Computed values

According to r²SCAN, polar orthorhombic (Pca21) HfO2 with Ca on 3.12% of the cation sites and compensating vacancies on 1.56% of the O sites ((001) film, -3% epitaxial strain, one Hf31CaO63 SQS supercell) (remark: not checked against measurements) has a mean static permittivity (at fixed strain) of 19.5, a static permittivity normal to the film (at fixed strain) of 21.4, a mean optical permittivity of 4.68, a static permittivity along the long axis a (at fixed strain) of 17.3, a static permittivity along b (at fixed strain) of 19.9 and a static permittivity along the polar axis c (at fixed strain) of 21.4. According to r2SCAN+rVV10, a free-standing (110) film of 8 cation layers cut from tetragonal (P42/nmc) HfO2 (indexed on a 3.6 × 3.6 × 5.2 Å cell, with 2 H2O taken up on each face per 26 Å² cell) (remark: this method missed its lab check; it may have no barrier to the lower form; only metastable) has a surface energy (mean of both faces, relative to the crystal and free H2O at 0 K) of -0.25 J/m² and an energy change from the bare film (per H2O taken up, negative if favorable) of -1.951 eV. According to ωB97X-D3(BJ), gaseous Hf(MeCp)2Me (name: methylbis(methylcyclopentadienyl)hafnium) has a Hirshfeld charge on the Hf atom of 0.41 e, a Hirshfeld charge on each methylcyclopentadienyl ligand of -0.07 e, a Hirshfeld charge on the methyl ligand of -0.27 e, a Hirshfeld spin population on the Hf atom of 0.71, a Hirshfeld spin population on each methylcyclopentadienyl ligand of 0.14 and a Hirshfeld spin population on the methyl ligand of 0.02. At the LAK with a full core hole on r2SCAN geometries level, an O atom (of a hydroxyl; neighbours Zn at 2.05 Å (which has 4 O), In at 2.10 Å (6 O), In at 2.54 Å (6 O); H at 0.971 Å; 0.97 Å from the defect) at interstitial H (charge +1; as a hydroxyl; nearest metals Zn at 2.2 Å, Zn at 2.5 Å, In at 2.6 Å, In at 2.7 Å and Ga at 2.9 Å) in amorphous In-Ga-Zn oxide (In:Ga:Zn = 5:1:6) (1 eV broadening, energy scale calibrated to ZnO's measured peak) (remark: not checked against measurements; a learned potential made the glass) shows a peak cross-section of the O K-edge absorption (1st of 2 peaks) of 1.63 Mb and a peak cross-section of the O K-edge absorption (2nd of 2 peaks) of 0.91 Mb. At the harmonic transition-state theory on rev-vdW-DF2 level, NH3* → NH2* + H* on Mo(110) precovered with 4.5 N(CH3)2/nm² (surface cell area 1.12 nm²) (remark: this method missed its lab check on clean surfaces' barriers; the barrier may be too high, as the path starts above the reactants' lowest state; the layer rearranges into a higher form than its reference, and a lower one may exist; any barrier to entering the layer is left out) shows a log10 of the reaction probability per collision from the gas (300 °C, if the layer doesn't block it) of -4.2. At the r2SCAN-D4//ωB97X-D3(BJ) level, dissociative electron capture by gaseous WF2 to give WF⁻ and atomic fluorine (remark: not checked against measurements; a ground state's spin is unsure) shows a thermochemical threshold energy at 0 K of 5.05 eV. At the r²SCAN level, oxygen interstitial (O_i) in a-In-Ga-Zn-O with In:Ga:Zn = 1:4:1 (site hosting a peroxide (O₂²⁻) unit at defect charge 0, one O lying 2.19 and 2.19 Å from two In atoms, the other 1.87 Å from Ga and 2.27 Å from In) (remark: a learned potential made the glass; not checked against measurements, and a related check on crystals missed; a single hole may be bound too weakly; one site in one model; includes a lasting rearrangement of the glass; a lower form of another sort isn't counted) shows an effective correlation energy U of -0.56 eV. At the GGA-PBEsol level, the step along [010] on the (100) surface of Ir (Fm-3m) (unreconstructed, one layer high, from the vicinal (701) surface with terraces 13.4 Å wide, mean over the Ir atoms with 8 neighbours within 3.25 Å) shows an outward displacement from the bulk site (normal to the vicinal surface) of -0.10 Å, a mean change in its bond lengths from the bulk of -1.4 % and a centre of its occupied d states (relative to the Fermi level) of -2.97 eV. According to unimolecular rate theory on PBE0-D3(BJ), gaseous Si3H8 (partial pressure 10 Pa in 100 Pa of N2) (remark: the same calculation in ωB97M-V missed its lab check on main-group rates) has a log10 of an upper bound on the total one-step unimolecular decomposition rate in s⁻¹ (100 °C) of -15.9, a log10 of an upper bound on the total one-step unimolecular decomposition rate in s⁻¹ (200 °C) of -8.8, a log10 of an upper bound on the total one-step unimolecular decomposition rate in s⁻¹ (300 °C) of -4.2, a log10 of an upper bound on the total one-step unimolecular decomposition rate in s⁻¹ (400 °C) of -1.2 and a temperature at which an upper bound on the total one-step unimolecular decomposition rate reaches 0.01 s⁻¹ of 370 °C. At the HISS level, an O vacancy in amorphous In-Ga-Zn oxide (In:Ga:Zn = 1:1:2) (162-atom sample no. 2) (remark: a learned potential made the glass; not checked against measurements) shows a transition level below conduction band (+2/0, between each charge's most stable site) of 0.21 eV. At the r2SCAN+rVV10 level, In-substituted wurtzite Al0.83Sc0.17N (4.17% cation-site substitution) (stress-free, Al38Sc8In2N48 SQS supercell, one configuration, monodomain) (remark: this method missed its lab check) shows a piezoelectric constant d33 of 9.7 pm/V, a piezoelectric constant d31 of -3.8 pm/V, a piezoelectric constant d15 of -3.0 pm/V and a piezoelectric constant d33,f of a clamped film (along c) of 6.37 pm/V. At the r2SCAN-D4/SMD//B3LYP-D4 level, the aqueous oxidation of the Si-Si bond of Si(SiH3)(CH3)(OH)-SiH3 (a cluster model of silicon with carbon) by HO2⁻ (3 more waters included explicitly, 1 mol dm⁻³ etchant, oxidation proceeds stepwise) (remark: this method missed its lab check; the change with temperature is unreliable) shows a log10 of the Eyring rate per bond in s⁻¹ (80 °C, 1 mol/L of etchant) of 6.2. According to r2SCAN-D4//ωB97X-D3(BJ), the gas-phase dissociation SiMe3(OtBu) → SiMe2(OtBu) + CH3 (remark: not checked against measurements) has a bond dissociation energy at 0 K of 3.62 eV. According to DD-r2SCAN, the v_O–H_i complex in indium gallium zinc oxide (InGaZnO4) (No. 10) (cation-ordered model, O sublattice site surrounded by 1 Ga + 3 In at 2.15 Å on average, spin moment 0 μB at charge +3 and 1 μB at charge +2, higher-energy local minimum at charge +2) (remark: one charge is never the lowest (negative U); the pair isn't bound at some charges; an unsure charge correction; such values missed their lab check) has a vertical photoionization energy (electron release from charge +2) of 1.89 eV and a vertical emission energy if radiative (hole capture at charge +2) of 2.20 eV. According to transition-state theory on r2SCAN+rVV10, the reaction O-H* + Ta(NMe2)5 → O-Ta(NMe2)4* + HNMe2 (Ta(NMe2)5 = pentakis(dimethylamido)tantalum) at a full inhibitor layer of (dimethylamino)trimethylsilane (bound by SiMe3(NMe2) + H* → SiC3H9* + C2H7N; 0.7 per nm²) on methylated amorphous SiO2 (a model of SiOCH), with 2.8 Si-CH3 and 1.4 OH per nm² (1.45 nm² cell, gas at 10 Pa) (remark: not checked against measurements; one patch of a glass that a learned potential made; the slab may have a lower form; with estimated vibrations) has a log10 of the net rate per site in s⁻¹, ignoring competing reactions (150 °C) of -4.1, a log10 of the net rate per site in s⁻¹, ignoring competing reactions (250 °C) of -3.7 and a log10 of the net rate per site in s⁻¹, ignoring competing reactions (350 °C) of -3.4. At the r²SCAN level, t-ZrO2:Cr (P42/nmc) with 12.5% Cr on the cation sublattice and 3.12% charge-compensating V_O on the O sublattice (zero stress, one Zr28Cr4O62 special quasirandom structure (SQS)) (remark: not checked against measurements; the tetragonal cell is distorted, and is tetragonal only on average) shows a mean optical permittivity of 5.15. According to LC-ωPBE-D3(BJ)/SMD//B3LYP-D4, the aqueous Si(OH)F2-OSiH3 + HF2⁻ reaction (Si–O cleavage, SiO2 cluster model) (extra explicit waters: 4, etchant: 1 M, mechanism: associative) (remark: this method missed its lab check) has a Gibbs energy of the fourth transition state relative to the separated reactants (Si-O breaks, 25 °C) of 14.3 kJ/mol and a Gibbs energy of the product complex relative to the separated reactants (25 °C) of -9.7 kJ/mol. At the HSE06 ΔSCF on r2SCAN+rVV10 geometries level, an O atom (in CO; bonded to C) of reacted CO (inserted into a surface Ge-Si bond) on H/Si0.5Ge0.5(100)-(2×1) with two H per dimer, one on each atom (surface coverage 0.82 nm⁻²) (remark: not checked against measurements; one random arrangement of the alloy; other products may be lower; less sure, as electrons probably drifted into a level that the hole pulls down) shows a core-level O 1s binding-energy shift (relative to O bonded to C in gaseous CO) of -6.99 eV. According to ωB97M-V//ωB97X-D3(BJ), gaseous GeCl(OH) (name: chloro(hydroxo)germanium) (remark: not checked against measurements) has a vertical ionization energy of 10.61 eV, an adiabatic ionization energy of 10.00 eV, a vertical electron affinity of 0.45 eV, an adiabatic electron affinity of 0.75 eV and an anion vertical detachment energy of 0.95 eV. At the HSE level, an interstitial O2 molecule in amorphous In-Ga-Zn oxide (In:Ga:Zn = 2:1:3) (at a site beside a void where it rests at charge 0 as a triplet O2 molecule, with O bonded to Zn at 2.32 Å, and O bonded to Zn at 2.35 Å, Fermi level at the conduction band minimum, against O2 gas) (remark: a learned potential made the glass; not checked against measurements, and a related check on crystals missed; without dispersion; one site in one model) shows a formation energy (charge -1) of 1.14 eV and a formation energy (charge -2) of 0.25 eV. According to r2SCAN+rVV10, a substrate-free film of 8 cation planes cut parallel to (100) from a halite-type MgO crystal (Fm-3m) (2×2 slab, coverage of 1 H2O per 35 Å² on each face) (remark: the same calculation in HSE06 missed its lab check; sensitive to the arrangement of H; the k-mesh can miss a band edge) has an ionisation energy (from the bulk band edge, mean of both faces) of 5.55 eV. According to CCSD(T)//PBE0-D3(BJ), the gas-phase reaction MoF3 → MoF2 + F has a bond dissociation enthalpy at 298 K of 521.4 kJ/mol. At the transition-state theory on ωB97M-V//r2SCAN+rVV10 level, the reaction O-H* + Hf(NMe2)4 → O-Hf(NMe2)3* + HNMe2 (Hf(NMe2)4 = tetrakis(dimethylamido)hafnium) at a full inhibitor layer of acetylacetone (enol) (bound by Hacac + OH* → C5H7O2* + H2O; 3.0 per nm²) on hydroxylated m-ZrO2(-111) with 4.5 bridging OH/nm² (10 Pa gas pressure, 1.33 nm² cell) (remark: not checked against measurements; a higher saddle may lie on the way; an unconfirmed saddle; with estimated vibrations) shows a Arrhenius activation energy of the reaction from the adsorbed state (250 °C) of 2.57 eV, a log10 of the rate constant of the reaction from the adsorbed state in s⁻¹ (250 °C) of -17.7, a log10 of the reverse rate constant in s⁻¹ (250 °C) of 12.3 and a log10 of the reaction probability per collision (250 °C) of -31.2. According to r2SCAN+rVV10, tetragonal (P42/nmc) ZrO2 with Ba on 6.25% of the cation sites and compensating vacancies on 3.12% of the O sites (clamped to the polar phase's (001) plane at 0% biaxial strain, in its own lowest orientation, one quasi-random Zr30Ba2O62 cell) (remark: the tetragonal cell is distorted, and is tetragonal only on average) has an effective coordination number of Ba of 8.0, a mean bond length of Ba of 2.642 Å, an effective coordination number of Zr of 6.6, a mean bond length of Zr of 2.157 Å, an effective coordination number of O of 3.3 and a mean bond length of O of 2.162 Å.